Simulation summary

Crystal & Space group & Case & measured & Theory & Remark & Result \\
\hline
antipolar Pbca-ZrO$_{2}$ with 6.25% of the host cations replaced by zinc and 6.25% by tungsten & - & 0 GPa, Zr$_{28}$Zn$_{2}$W$_{2}$O$_{64}$ quasirandom supercell, single configuration & - & DFT (PBEsol) & not checked against measurements & relative energy with respect to the ferroelectric Pca2_1 phase -3.7 meV per formula unit \\
reaction SiH2I2* → SiHI2* + H* on Si-terminated IrSi(011) (axes b < a < c) precovered with 2.5 CH2CHCH2 per nm² & - & periodic surface cell of 1.57 square nanometres & - & harmonic transition-state theory on r2SCAN+rVV10//rev-vdW-DF2 & the same calculation in rev-vdW-DF2 missed its lab check on clean surfaces' barriers & log₁₀ of the reaction probability per gas-surface collision at 300 °C, without blocking by the layer -3.3 \\
uptake of one H$_{2}$O molecule by [Ta(C$_{2}$H$_{3}$O$_{2}$)$_{2}$(OH)$_{3}$](aq) yielding [TaO(C$_{2}$H$_{3}$O$_{2}$)$_{2}$(OH)$_{2}$(H$_{2}$O)]⁻(aq) plus H⁺(aq) & - & ligand, in any protonation state: acetate & - & PBE0-D3(BJ)/SMD//B3LYP-D4 with no outer waters and a literature proton hydration energy & the same calculation in ωB97M-V/SMD missed its lab check; the method's mean absolute error on like measurements is 4.1 log units & acid dissociation constant (pKa) at 25 °C 4.6 \\
α-Al$_{2}$O$_{3}$ & R$\bar{3}$c & yttrium–zirconium defect pair ($\mathrm{Y_{Al}}$–$\mathrm{Zr_{Al}}$), charge 0, spin 1/2, about C3 symmetry, nucleus: O with 3 Al at 1.83 to 1.98 Å and 1 Zr at 2.05 Å, 2.05 Å from the atom with the most spin, mean of 3 alike & - & PBEsol on HSE06 geometries & - & ¹⁷O isotropic hyperfine coupling constant 0.50 MHz; ¹⁷O dipolar hyperfine coupling T (A∥ = a$_{iso}$ + 2T) -2.68 MHz; atomic spin population (Voronoi partitioning) 0.031 electrons \\
clean Pd(111) & - & Mo atom (in C5MoO5; bonded to 4 C and O, and to 2 Pd of the surface) of reacted Mo(CO)6 (split into C5MoO5 (on Pd) and CO (on Pd)), coverage 0.95 × 10¹⁴ cm⁻² & - & r2SCAN ΔSCF on r2SCAN+rVV10 geometries & not checked against measurements; other products may be lower; less sure for a transition metal in a compound & Mo 3d5/2 core-level shift vs. Mo bonded to 6 C in gaseous molybdenum hexacarbonyl (adsorbate-free surface work function added) -1.92 eV; initial-state part of the Mo 3d5/2 shift (relative to Mo bonded to 6 C in gaseous hexacarbonylmolybdenum, after adding the adsorbate-free surface's work function) 0.87 eV; final-state (screening) part of the Mo 3d5/2 shift (relative to Mo bonded to 6 C in gaseous hexacarbonylmolybdenum, after adding the adsorbate-free surface's work function) -2.79 eV \\
substitutional silicon (Si_Hf) near the interface in an amorphous HfO$_{2}$-on-InGaZn$_{4}$O$_{7}$ stack, both layers amorphous & - & d = 2.5 Å from interface 1 into a-HfO$_{2}$, local coordination 7 × O & - & TASK & one site in one model; includes a wider rearrangement of the stack; involves a charge at which the stack's own anions bond to each other; not converged with the cell's size; the same calculation in HSE06 missed its lab check & U_eff (q = +1) -0.10 eV \\
polar Pca2₁ Hf$_{0.75}$Zr$_{0.25}$O$_{2}$ containing Mg on 3.12% of cation sites together with compensating O-site vacancies on 1.56% of O sites & - & 0 GPa, Hf$_{23}$Zr$_{8}$MgO$_{63}$ quasirandom supercell, single configuration & - & DFT-LDA & not checked against measurements & B$_{H}$ 228 GPa; shear modulus G (VRH) 110 GPa \\
amorphous In-Ga oxide (In:Ga = 1:2) & - & H atom (neighbours Ga at 1.54 Å (which has 3 O), Ga at 2.08 Å (4 O); nearest O at 2.28 and 2.47 Å) at an O vacancy with one H 3.7 Å away (charge 0; as H on metal; the missing O was bonded to 3 Ga; the metals nearest to the vacant site are Ga at 1.7 Å, In at 2.2 Å, In at 2.3 Å, In at 3.0 Å and Ga at 3.4 Å) & - & LAK on r2SCAN geometries & a learned potential made the glass; this form is never the stable one in HSE06 & s-channel spin population in the atom's projector augmented-wave sphere 0.003 electrons \\
0.781 at.% Zn-substituted Ge (Fd-3m, impurity density 3.4×10²⁰ cm⁻³) & - & neutral dopants on a regular lattice, r2SCAN cell of the dopant-free crystal, SOC off, L valley used for the CBM & - & LAK on r2SCAN geometries & not checked against measurements & undoped-host Γ-valley offset E$_{Γ}$ − E$_{c}$ 0.032 eV; doping-induced change in the conduction valley offset E$_{Γ}$ − E$_{c}$ 0.000 eV; undoped-host conduction valley offset from the CBM at 0.81 along Γ→X 0.301 eV; energy shift upon doping of the conduction valley at 0.81 of the Γ–X distance, measured from the band edge 0.000 eV \\
(101) surface of α-cristobalite SiO$_{2}$ bearing 2.4 trimethylsiloxy and 2.4 OH groups per square nanometer & - & O atom (in a molecule with no bond to the surface; bonded to H and C; donating an H bond to O) of intact adsorbed EtCOOH, coverage 0.61 × 10¹⁴ cm⁻² & - & HSE06 ΔSCF on r2SCAN+rVV10 geometries & its lab check passed, but had no case like this; one of several forms of this termination; at best metastable, as a reacted form is lower & O 1s binding energy (referenced to the vacuum level of the adsorbate-free surface, calibrated to one measured line) 538.43 eV; ΔBE(O 1s) vs. the substrate peak 1.20 eV \\
SiMe3(NHSiMe3) adsorbed on bare wurtzite ZnO(10-10) & - & molecularly adsorbed at 0.54 per nm² & - & r2SCAN+rVV10 & at best metastable, as a reacted form is lower in r2SCAN+rVV10 & minimum N-Zn distance between adsorbate N and surface Zn 2.13 Å; minimum H-bond length, adsorbate N-H···O (H···acceptor distance) 1.95 Å; largest change in Si-N bond length on adsorption 0.073 Å; largest change in N-H bond length on adsorption 0.031 Å; largest change in Si-C bond length on adsorption -0.010 Å \\
reaction of HF with Hf(OH)$_{3}$–OHf(OH)$_{3}$ (model compound for HfO$_{2}$) that cleaves the Hf–O linkage in aqueous solution & - & 1 further explicit water, [etchant] = 1 M, path with the metal binding the incoming group first & - & ωB97M-V/C-PCM//B3LYP-D4 & this method missed its lab check; the change with temperature is unreliable; the metal has fewer neighbors than in many solids, so may react far more easily than its film; the metal may hold too few waters; ωB97M-V's barriers on metals are below measured ones; forms with a further bridge, which can be much lower, were left out & per-bond log10 TST rate (rate in s⁻¹) for 1 M etchant at T = 80 °C 1.2 \\
zinc cluster (n = 4) on a bare TaC(100) substrate & - & unreacted on the surface & - & r2SCAN+rVV10 & this method missed its lab check & E$_{upright}$/heaped − E$_{flat}$ 0.96 eV \\
wurtzite CdS & P6$_{3}$mc & iodine substitutional on sulfur ($\mathrm{I_{S}}$) & CdS (P63mc): defect level below the conduction band = 0.03 eV (for I, donor, S site), defect level below the conduction band = 0.03 eV (for I, donor, on S site) & HSE06 + a hydrogenic model with r2SCAN's band mass & this method missed its lab check & charge-state transition level (0/+) referenced to the VBM 2.20 eV; donor ionization energy (0/+) 0.03 eV \\
clean Al(111) & - & band of the symmetric N-C stretch of CH3 bonded to N (mixed with the rock of CH3 bonded to N; one mode per cell) at the reacting site after the step SiMe3(NMe2) → SiMe3* + NMe2*, slab model with a cell area of 1.1 nm² & - & r2SCAN+rVV10 & the product may have lower forms & average bond length for the stretching mode 1.448 Å; longitudinal Cartesian force constant between the bonded atoms 20.3 eV/Å²; relative contribution of the named vibration to the band 73 % \\
β-Si3N4(0001) with 6.0 OH and 6.0 NH per nm² & - & etch step (*N)SiF3 + HF(g) → *NH + SiF4(g) (HF breaking the last Si-N back bond, with a neighbouring group of the surface as the proton's relay; once the site has reacted with 2 HF), 1.50 nm² cell & - & r2SCAN+rVV10 & the surface is metastable, as it has a lower form & outward dipole difference per cell, μ$_{final}$ − μ$_{initial}$, between the surfaces after and before the step, with any gaseous product desorbed 0.48 e Å \\
hydroxylated hexagonal La2O3(0001), with 10.0 OH per nm² & - & reacted F2 (split into 2 × F (on La)), coverage 0.83 per nm² & - & r2SCAN on r2SCAN+rVV10 geometries & one of several forms of this termination; the surface is metastable, as it has a lower form; other products may be lower & ΔVL on adsorption with respect to the adsorbate-free substrate 1.00 eV \\
monoclinic Ga$_{2}$O$_{3}$ & - & mercury substitutional on gallium ($\mathrm{Hg_{Ga}}$), charge 0, spin 1/2, on the Ga site with 6 O at a mean 2.00 Å, about C1 symmetry, nucleus: O with 2 Ga at 1.84 to 1.95 Å and 1 Hg at 2.14 Å, 2.14 Å from the atom with the most spin & - & DD-PBE0 on HSE06 geometries & - & ¹⁷O isotropic hyperfine coupling constant -43.7 MHz; ¹⁷O dipolar hyperfine coupling T (A∥ = a$_{iso}$ + 2T) -39.7 MHz; ¹⁷O NQCC 6.88 MHz; atomic spin population (Voronoi partitioning) 0.234 electrons \\
bare Mo(110) & - & band of the bend of CH bonded to two C and two Mo (mixed with the C-C stretch of CH bonded to two C and Mo; the highest in wavenumber of 7 such; one mode per cell) at the reacting site after the step RuCp2 → Ru(C5H5)* + C5H5*, 1.1 nm² cell & - & DFT (PBEsol) & such values missed their lab check in r2SCAN+rVV10; the product may have lower forms & harmonic frequency 1307 cm⁻¹ \\
tetragonal Ti$_{2}$CN & I4$_{1}$/amd & chlorine interstitial ($\mathrm{Cl_{i}}$), another low site, Cl takes a site of N and pushes that atom out, Cl next to 6 Ti and 7 C and 4 N, one N atom moved from its own site to a site of C, host C displaced off the lattice sites, 0.03 Å from the nearest ideal N site & - & PBEsol on rescaled r2SCAN geometries & not checked against measurements; the lowest interstitial has a host atom off its site, which may take a high barrier to reach; the small cell strains the interstitial, raising its energy & energy relative to r2SCAN's most stable site (Cl next to 6 Ti, 8 N and 1 C, host C displaced off the lattice sites), without zero-point energy 0.57 eV \\
CH$_{3}$CH$_{2}$I* → C$_{2}$H$_{5}$* + I* on Rh(111) already carrying 9.9 × 10¹⁴ CO/cm² & - & periodic surface cell of 1.01 square nanometres & - & r2SCAN+rVV10//rev-vdW-DF2 & the same calculation in rev-vdW-DF2 missed its lab check on clean surfaces' barriers; the slab's lower magnetic state isn't used & activation barrier relative to the adsorbed reactant 0.89 eV; reverse barrier referenced to the products adsorbed separately 1.24 eV; ΔE$_{TS}$ relative to the clean surface (gas-phase reference for both) 0.88 eV \\
amorphous indium-zinc oxide (2:1 In:Zn) & - & Zn atom (with a share of the trapped electrons; neighbours O at 1.89, 1.90 and 2.01 Å; nearest metal In at 2.73 Å; 2.32 Å from the defect) at interstitial H (charge -1; as a hydroxyl; nearest metals Zn at 2.3 Å, Zn at 2.4 Å, Zn at 2.7 Å, In at 2.7 Å and In at 3.0 Å) & - & HSE06 ΔSCF on r2SCAN geometries & not checked against measurements; a learned potential made the glass; it may ionize in a larger cell; metals trap two of the electrons, and in HSE06 such forms are almost never as stable as charge +1; without the cell's charged background, about 0.2 eV higher per unit of positive charge & Zn 2p binding energy relative to the average for zinc in the defect-free film -0.62 eV \\
adsorbate-free rutile-type TiO$_{2}$(110) & - & ordered monolayer of the sulfonic acid C4H10O3S (R-SO3H → RSO3* + H*, R = butyl, H* on a surface anion) & - & optB88-vdW on rev-vdW-DF2 geometries & not checked against measurements; sensitive to the slab's thickness; a small difference, which magnifies errors; at one density or more, not every molecule is bonded to the surface; at one density or more, protons moved, so the layer isn't quite the equation's product & reaction energy per additional molecule as coverage goes from 3.49 to 5.23 nm⁻² (negative if favourable) -1.2 eV \\
wurtzite AlN & - & germanium–oxygen defect pair ($\mathrm{Ge_{Al}}$–$\mathrm{O_{N}}$), charge +1, spin 1/2, about Cs symmetry, nucleus: Al with 1 O at 1.84 Å and 3 N at 1.86 to 1.89 Å, 3.3 Å from the atom with the most spin & - & DD-PBE0 on HSE06 geometries & this charge is never the stable one; the isotropic part lacks core polarization & ²⁷Al Fermi contact coupling A$_{iso}$ -4.51 MHz; ²⁷Al anisotropic hyperfine constant b (A∥ = a + 2b) 0.59 MHz \\
polar Pca2₁ ZrO$_{2}$ containing Ca on 6.25% of cation sites together with compensating O-site vacancies on 3.12% of O sites & - & (001)-oriented film, ε = 0% (biaxial), one Zr$_{30}$Ca$_{2}$O$_{62}$ special quasirandom structure, monodomain, x1 along the long cell axis, x3 along P referenced to fluorite & - & r2SCAN+rVV10 & the polar phase is strongly distorted & clamped-ion contribution to the piezoelectric constant e33 0.43 C/m2; internal-strain term of e33 -0.24 C/m2; C33 (clamped-ion) 440 GPa \\
Al vacancy near the heterointerface of Al$_{0.25}$Ga$_{0.75}$N grown pseudomorphically on GaN(0001) & - & Al$_{0.25}$Ga$_{0.75}$N side of interface 2, which is the N-polar (000$\bar{1}$) face of GaN, 6.1 Å in, 4 N nearest neighbours & - & TASK & one site in one model; one charge is only metastable; the defect moves or rebonds away from this site; the same calculation in HSE06 missed its lab check & (+4/+3) charge transition level above the VBM of GaN -0.58 eV \\
TiSi2 & Cmcm & Ir on Si's site, the lowest of the inequivalent sites, rich limits set by the pure elements or spontaneous vacancies, ignoring other compounds & - & RPBE on r2SCAN geometries & not checked against measurements & Ir impurity formation energy in the Ti-rich limit, referenced to bulk Ir -1.28 eV; Ir impurity formation energy in the Si-rich limit, referenced to bulk Ir -0.60 eV \\
an extra Rh atom in amorphous Si4O5N2 & - & mean over cells' lowest sites & - & HSE06 on r2SCAN geometries & not checked against measurements; a learned potential made the glass; an electronic state is unsure; inside a band & charge-state transition level (2+/3+) referenced to the VBM -0.58 eV \\
amorphous In-Zn oxide (In:Zn = 1:2) & - & Zn atom (neighbours O at 1.95, 1.96, 1.98 and 1.99 Å; nearest metal Zn at 2.81 Å; 2.31 Å from the defect) at interstitial H (charge +1; as a hydroxyl; nearest metals Zn at 2.3 Å, Zn at 2.4 Å, Zn at 2.6 Å, Zn at 2.6 Å and Zn at 2.6 Å) & - & HSE06 on r2SCAN geometries & such values missed their lab check; a learned potential made the glass & ⁶⁷Zn quadrupolar coupling constant C_Q 28.7 MHz; η$_{Q}$ 0.12 \\
Y-substituted wurtzite Al$_{0.67}$Sc$_{0.33}$N (16.7% cation-site substitution) & - & (0001) thin film, in-plane biaxial strain +1%, one Al$_{24}$Sc$_{16}$Y$_{8}$N$_{48}$ quasirandom supercell, homogeneous ferroelectric switching along the path through the planar h-BN-like configuration & - & r2SCAN+rVV10 & not checked against measurements & polarization switching barrier 131.5 meV per formula unit; reaction energy of polarization switching, E$_{final}$ − E$_{initial}$, without dopant rearrangement -0.2 meV per formula unit \\
cubic diamond (C) & - & aluminum–oxygen defect pair ($\mathrm{Al_{C}}$–$\mathrm{O_{C}}$), defect charge -1, Cs point symmetry & - & PBEsol at r2SCAN's lattice & - & average distance between the defect O atom and 2 neighboring C atoms 1.399 Å \\
amorphous oxide with a metal composition of In:Ga:Zn = 3:1:2 & - & metal atom (of those within 4 Å) whose 1s level changes most at interstitial H (charge +1) & - & HSE06 ΔSCF on r2SCAN geometries & not checked against measurements; a learned potential made the glass; without the cell's charged background, about 0.2 eV higher per unit of positive charge; some sites aren't minima in HSE06; some sites include a lasting rearrangement of the glass & minimum In 3d core-level shift (CLS) across 11 In sites, referenced to the mean In binding energy in the defect-free film -0.35 eV; In 3d BE shift vs. the defect-free film's In mean (highest of 11 sites occupied by In) 0.63 eV; site-averaged In 3d CLS in 5-fold oxygen coordination (5 sites, site BE minus mean In BE in the defect-free film) 0.18 eV \\